First-principles data

DFT-HSE06 run on Sb2Si3S9 [P63/m, no. 176] finished: density ρ = 2.660 g/cm³, mean nearest-neighbour distance = 2.168 Å, lattice parameter a = 8.449 Å, c = 12.45 Å, average distance between Sb and its 3 nearest neighbours = 2.463 Å
DFT-r2SCAN run on Fe2Ru3CoAl6 [Amm2, no. 38] finished: density ρ = 6.932 g/cm³, mean nearest-neighbour distance = 2.501 Å, lattice parameter a = 5.878 Å, b lattice parameter = 4.152 Å, c = 12.48 Å, average distance between Fe and its 8 nearest neighbours = 2.557 Å